DFT results

Crystal; Case; Functional; Remark; Result
polar orthorhombic (Pca21) ZrO2 with Mg on 3.12% of the cation sites and compensating vacancies on 1.56% of the O sites; (001) film at -2% biaxial strain, one quasi-random Zr31MgO63 cell, single domain, axis 1 the long one and 3 along the polarization as counted from fluorite; GGA-PBEsol; "not checked against measurements; functionals disagree widely"; piezoelectric coefficient e33 -0.67 C/m²
polar orthorhombic Hf₀.₅Zr₀.₅O₂ (space group 29) with cation-site Ba at 6.25% and compensating O vacancies on 3.12% of the O sublattice; (111) layer strained biaxially by -2%, random alloy modelled by a single Hf₁₅Zr₁₅Ba₂O₆₂ SQS, no domain walls, long axis as 1 and polarization direction as 3, fluorite taken as the nonpolar reference; GGA-PBEsol; not checked against measurements; "piezoelectric coefficient e33 -2.83 C/m²; piezoelectric coefficient e31 -1.45 C/m²; piezoelectric coefficient e32 -2.96 C/m²; piezoelectric coefficient e15 -0.37 C/m²; piezoelectric coefficient e24 0.56 C/m²"
polar orthorhombic Hf₀.₇₅Zr₀.₂₅O₂ (space group 29) with cation-site Ba at 3.12% and compensating O vacancies on 1.56% of the O sublattice; zero external stress, one Hf₂₃Zr₈BaO₆₃ SQS supercell, one domain, index 1 for the long axis and 3 for the polar axis, pointing along P relative to fluorite; r²SCAN; not checked against measurements; "piezoelectric coefficient e33 -1.34 C/m²; piezoelectric coefficient e31 -1.86 C/m²; piezoelectric coefficient e32 -1.71 C/m²; piezoelectric coefficient e15 -0.32 C/m²; piezoelectric coefficient e24 0.56 C/m²"
Zn-Hf co-doped wurtzite GaN with 8.33% Zn and 8.33% Hf on the cation sites; (0001) film, biaxial strain ε = -2%, one Ga₄₀Zn₄Hf₄N₄₈ quasirandom cell, no domain walls; GGA-PBEsol; not checked against measurements; "piezoelectric coefficient e33 0.75 C/m²; piezoelectric coefficient e31 -0.65 C/m²; piezoelectric coefficient e15 -0.39 C/m²; effective thin-film piezoelectric coefficient e31,f -0.88 C/m²"
polar o-ZrO₂ co-doped on the cation sublattice with Sc (3.12%) and V (3.12%); zero external stress, one Zr₃₀ScVO₆₄ SQS supercell, one domain, index 1 for the long axis and 3 for the polar axis, pointing along P relative to fluorite; HSE06; not checked against measurements; "piezoelectric coefficient e33 -1.51 C/m²; piezoelectric coefficient e31 -2.45 C/m²; piezoelectric coefficient e32 -1.88 C/m²; piezoelectric coefficient e15 -0.51 C/m²; piezoelectric coefficient e24 0.63 C/m²"
w-Zn₀.₆₇Mg₀.₃₃O with 2.08% Ti and 2.08% compensating vacancies on the cation sublattice; cell and ions relaxed to zero stress, one Zn₃₀Mg₁₆TiO₄₈ SQS cell, single ferroelectric domain; LDA; not checked against measurements; "piezoelectric coefficient e33 1.51 C/m²; piezoelectric coefficient e31 -0.61 C/m²; piezoelectric coefficient e15 -0.45 C/m²; effective thin-film piezoelectric coefficient e31,f -1.52 C/m²"
boron-doped wurtzite AlN (6.25% of cation sites); cell and ions relaxed to zero stress, one Al₄₅B₃N₄₈ SQS cell, single ferroelectric domain; r²SCAN; not checked against measurements; "piezoelectric coefficient e33 1.38 C/m²; piezoelectric coefficient e31 -0.53 C/m²; piezoelectric coefficient e15 -0.24 C/m²; effective thin-film piezoelectric coefficient e31,f -0.91 C/m²"
La–Ti co-doped polar o-phase ZrO₂ (Pca2_1) with La on 12.5% and Ti on 6.25% of cation sites, compensated by vacancies on 3.12% of O sites; zero external stress, one Zr₂₆La₄Ti₂O₆₂ SQS supercell, one domain, index 1 for the long axis and 3 for the polar axis, pointing along P relative to fluorite; r²SCAN; "not checked against measurements; the polar phase is strongly distorted; functionals disagree widely"; piezoelectric coefficient e33 0.00 C/m²
polar orthorhombic (Pca21) HfO₂ with Si on 6.25% of the cation sites; (001) layer strained biaxially by -1%, random alloy modelled by a single Hf₃₀Si₂O₆₄ SQS, no domain walls, long axis as 1 and polarization direction as 3, fluorite taken as the nonpolar reference; r2SCAN+rVV10; not checked against measurements; "piezoelectric coefficient e33 -1.61 C/m²; piezoelectric coefficient e31 -2.19 C/m²; piezoelectric coefficient e32 -1.71 C/m²; piezoelectric coefficient e15 -0.46 C/m²; piezoelectric coefficient e24 0.96 C/m²"
polar orthorhombic (Pca21) ZrO2 with Ca on 3.12% of the cation sites and compensating vacancies on 1.56% of the O sites; (001) film at +2% biaxial strain, one quasi-random Zr31CaO63 cell, single domain, axis 1 the long one and 3 along the polarization as counted from fluorite; GGA-PBEsol; not checked against measurements; "piezoelectric coefficient e33 -2.00 C/m²; piezoelectric coefficient e31 -2.61 C/m²; piezoelectric coefficient e32 -2.06 C/m²; piezoelectric coefficient e15 -0.52 C/m²; piezoelectric coefficient e24 0.56 C/m²"
polar orthorhombic ZrO₂ (space group 29) with cation-site Er at 6.25% and compensating O vacancies on 1.56% of the O sublattice; (111) layer strained biaxially by 0%, random alloy modelled by a single Zr₃₀Er₂O₆₃ SQS, no domain walls, long axis as 1 and polarization direction as 3, fluorite taken as the nonpolar reference; r²SCAN; not checked against measurements; "piezoelectric coefficient e33 -1.21 C/m²; piezoelectric coefficient e31 -1.47 C/m²; piezoelectric coefficient e32 -1.70 C/m²; piezoelectric coefficient e15 -0.21 C/m²; piezoelectric coefficient e24 0.72 C/m²"
lanthanum-doped wurtzite AlN (33.3% of cation sites); (0001) film, biaxial strain ε = -2%, one Al₃₂La₁₆N₄₈ quasirandom cell, no domain walls; r²SCAN; not checked against measurements; "piezoelectric coefficient e33 0.66 C/m²; piezoelectric coefficient e31 -0.84 C/m²; piezoelectric coefficient e15 -0.86 C/m²; effective thin-film piezoelectric coefficient e31,f -1.13 C/m²"
Mg-Ge co-doped wurtzite GaN with 8.33% Mg and 8.33% Ge on the cation sites; cell and ions relaxed to zero stress, one Ga₄₀Mg₄Ge₄N₄₈ SQS cell, single ferroelectric domain; r2SCAN+rVV10; not checked against measurements; "piezoelectric coefficient e33 0.82 C/m²; piezoelectric coefficient e31 -0.44 C/m²; piezoelectric coefficient e15 -0.31 C/m²; effective thin-film piezoelectric coefficient e31,f -0.66 C/m²"
magnesium-doped wurtzite ZnO (66.7% of cation sites); (0001) film, biaxial strain ε = 0%, one Mg₃₂Zn₁₆O₄₈ quasirandom cell, no domain walls; r2SCAN+rVV10; not checked against measurements; "piezoelectric coefficient e33 1.66 C/m²; piezoelectric coefficient e31 -0.68 C/m²; piezoelectric coefficient e15 -0.44 C/m²; effective thin-film piezoelectric coefficient e31,f -1.73 C/m²"
polar orthorhombic (Pca21) ZrO2 with Nb on 6.25% of the cation sites and N on 3.12% of the anion sites; stress-free, one quasi-random Zr30Nb2O62N2 cell, single domain, axis 1 the long one and 3 along the polarization as counted from fluorite; LDA; not checked against measurements; "piezoelectric coefficient e33 -1.73 C/m²; piezoelectric coefficient e31 -1.44 C/m²; piezoelectric coefficient e32 -1.86 C/m²; piezoelectric coefficient e15 -0.26 C/m²; piezoelectric coefficient e24 0.85 C/m²"
w-Al₀.₇₅Sc₀.₂₅N with 6.25% Si and 2.08% compensating vacancies on the cation sublattice; (0001) film, biaxial strain ε = -2%, one Al₃₂Sc₁₂Si₃N₄₈ quasirandom cell, no domain walls; r²SCAN; not checked against measurements; "piezoelectric coefficient e33 1.61 C/m²; piezoelectric coefficient e31 -0.66 C/m²; piezoelectric coefficient e15 -0.43 C/m²; effective thin-film piezoelectric coefficient e31,f -1.32 C/m²"
wurtzite BeO with Mg on 8.33% of the cation sites; stress-free, one quasi-random Be44Mg4O48 cell, single domain; r²SCAN; not checked against measurements; "piezoelectric coefficient e33 0.67 C/m²; piezoelectric coefficient e31 -0.28 C/m²; piezoelectric coefficient e15 -0.08 C/m²; effective thin-film piezoelectric coefficient e31,f -0.45 C/m²"
polar o-Hf₀.₅Zr₀.₅O₂ co-doped on the cation sublattice with Ca (6.25%) and W (6.25%); zero external stress, one Hf₁₄Zr₁₄Ca₂W₂O₆₄ SQS supercell, one domain, index 1 for the long axis and 3 for the polar axis, pointing along P relative to fluorite; GGA-PBEsol; not checked against measurements; "piezoelectric coefficient e33 -1.48 C/m²; piezoelectric coefficient e31 -1.85 C/m²; piezoelectric coefficient e32 -1.57 C/m²; piezoelectric coefficient e15 -0.26 C/m²; piezoelectric coefficient e24 0.72 C/m²"
w-Al₀.₆₇Sc₀.₃₃N with 6.25% Hf and 2.08% compensating vacancies on the cation sublattice; cell and ions relaxed to zero stress, one Al₂₈Sc₁₆Hf₃N₄₈ SQS cell, single ferroelectric domain; r2SCAN+rVV10; not checked against measurements; "piezoelectric coefficient e33 2.69 C/m²; piezoelectric coefficient e31 -0.67 C/m²; piezoelectric coefficient e15 -0.20 C/m²; effective thin-film piezoelectric coefficient e31,f -2.53 C/m²"
polar o-Hf₀.₅Zr₀.₅O₂ co-doped on the cation sublattice with Ca (6.25%) and Nb (12.5%); zero external stress, one Hf₁₃Zr₁₃Nb₄Ca₂O₆₄ SQS supercell, one domain, index 1 for the long axis and 3 for the polar axis, pointing along P relative to fluorite; r²SCAN; not checked against measurements; "piezoelectric coefficient e33 -1.61 C/m²; piezoelectric coefficient e31 -2.37 C/m²; piezoelectric coefficient e32 -1.88 C/m²; piezoelectric coefficient e15 -0.26 C/m²; piezoelectric coefficient e24 0.89 C/m²"
wurtzite-type ZnS; stress-free, single domain; r2SCAN+rVV10; not checked against measurements; "piezoelectric coefficient e33 0.21 C/m²; piezoelectric coefficient e31 -0.17 C/m²; piezoelectric coefficient e15 -0.13 C/m²; effective thin-film piezoelectric coefficient e31,f -0.24 C/m²"
wurtzite AlN doped with O (12.5% of anion sites), charge-compensated by cation vacancies (4.17% of cation sites); Al₄₆N₄₂O₆ supercell, cell relaxed to zero stress, no domain walls; GGA-PBEsol; not checked against measurements; "piezoelectric coefficient e33 1.52 C/m²; piezoelectric coefficient e31 -0.79 C/m²; piezoelectric coefficient e15 -0.34 C/m²; effective thin-film piezoelectric coefficient e31,f -1.26 C/m²"
polar orthorhombic (Pca21) HfO2 with W on 12.5% of the cation sites and compensating vacancies on 6.25% of the cation sites; stress-free, one quasi-random Hf26W4O64 cell, single domain, axis 1 the long one and 3 along the polarization as counted from fluorite; r²SCAN; not checked against measurements; "piezoelectric coefficient e33 -1.64 C/m²; piezoelectric coefficient e31 -3.09 C/m²; piezoelectric coefficient e32 -1.99 C/m²; piezoelectric coefficient e15 -0.73 C/m²; piezoelectric coefficient e24 0.36 C/m²"
polar orthorhombic (Pca21) HfO₂ with Ti on 6.25% of the cation sites; zero external stress, one Hf₃₀Ti₂O₆₄ SQS supercell, one domain, index 1 for the long axis and 3 for the polar axis, pointing along P relative to fluorite; r²SCAN; not checked against measurements; "piezoelectric coefficient e33 -1.60 C/m²; piezoelectric coefficient e31 -2.78 C/m²; piezoelectric coefficient e32 -1.92 C/m²; piezoelectric coefficient e15 -0.51 C/m²; piezoelectric coefficient e24 0.59 C/m²"
o-Hf₀.₅Zr₀.₅O₂ (Pca2₁, polar); (111) layer strained biaxially by +2%, random alloy modelled by a single Hf₁₆Zr₁₆O₆₄ SQS, no domain walls, long axis as 1 and polarization direction as 3, fluorite taken as the nonpolar reference; r²SCAN; not checked against measurements; "piezoelectric coefficient e33 -1.49 C/m²; piezoelectric coefficient e31 -3.02 C/m²; piezoelectric coefficient e32 -1.97 C/m²; piezoelectric coefficient e15 -0.52 C/m²; piezoelectric coefficient e24 0.67 C/m²"
vacancy-compensated Li-doped wurtzite Zn₀.₆₇Mg₀.₃₃O (Li on 8.33% of cation sites, vacancies on 4.17% of O sites); cell and ions relaxed to zero stress, one Zn₂₈Mg₁₆Li₄O₄₆ SQS cell, single ferroelectric domain; LDA; not checked against measurements; "piezoelectric coefficient e33 1.45 C/m²; piezoelectric coefficient e31 -0.57 C/m²; piezoelectric coefficient e15 -0.45 C/m²; effective thin-film piezoelectric coefficient e31,f -1.39 C/m²"
polar orthorhombic HfO₂ (space group 29) with cation-site Ca at 3.12% and compensating O vacancies on 1.56% of the O sublattice; (001) layer strained biaxially by -3%, random alloy modelled by a single Hf₃₁CaO₆₃ SQS, no domain walls, long axis as 1 and polarization direction as 3, fluorite taken as the nonpolar reference; GGA-PBEsol; "not checked against measurements; functionals disagree widely"; piezoelectric coefficient e33 -0.38 C/m²
wurtzite Zn₀.₆₇Mg₀.₃₃O with 4.17% of the anions replaced by S; cell and ions relaxed to zero stress, one Zn₃₂Mg₁₆O₄₆S₂ SQS cell, single ferroelectric domain; GGA-PBEsol; not checked against measurements; "piezoelectric coefficient e33 1.39 C/m²; piezoelectric coefficient e31 -0.62 C/m²; piezoelectric coefficient e15 -0.45 C/m²; effective thin-film piezoelectric coefficient e31,f -1.36 C/m²"
vacancy-compensated Mg-doped wurtzite GaN (Mg on 12.5% of cation sites, vacancies on 4.17% of N sites); cell and ions relaxed to zero stress, one Ga₄₂Mg₆N₄₆ SQS cell, single ferroelectric domain; r2SCAN+rVV10; not checked against measurements; "piezoelectric coefficient e33 1.04 C/m²; piezoelectric coefficient e31 -0.50 C/m²; piezoelectric coefficient e15 -0.34 C/m²; effective thin-film piezoelectric coefficient e31,f -0.80 C/m²"
Mg-Hf co-doped wurtzite Al₀.₆₇Sc₀.₃₃N with 2.08% Mg and 2.08% Hf on the cation sites; cell and ions relaxed to zero stress, one Al₃₀Sc₁₆HfMgN₄₈ SQS cell, single ferroelectric domain; LDA; not checked against measurements; "piezoelectric coefficient e33 3.00 C/m²; piezoelectric coefficient e31 -0.82 C/m²; piezoelectric coefficient e15 -0.25 C/m²; effective thin-film piezoelectric coefficient e31,f -3.25 C/m²"
Mg-Zr co-doped wurtzite AlN with 8.33% Mg and 8.33% Zr on the cation sites; (0001) film, biaxial strain ε = -1%, one Al₄₀Mg₄Zr₄N₄₈ quasirandom cell, no domain walls; r2SCAN+rVV10; not checked against measurements; "piezoelectric coefficient e33 1.69 C/m²; piezoelectric coefficient e31 -0.72 C/m²; piezoelectric coefficient e15 -0.41 C/m²; effective thin-film piezoelectric coefficient e31,f -1.32 C/m²"
polar orthorhombic ZrO₂ (space group 29) with cation-site Ga at 6.25% and compensating O vacancies on 1.56% of the O sublattice; (001) layer strained biaxially by -2%, random alloy modelled by a single Zr₃₀Ga₂O₆₃ SQS, no domain walls, long axis as 1 and polarization direction as 3, fluorite taken as the nonpolar reference; GGA-PBEsol; "not checked against measurements; functionals disagree widely"; piezoelectric coefficient e33 -0.34 C/m²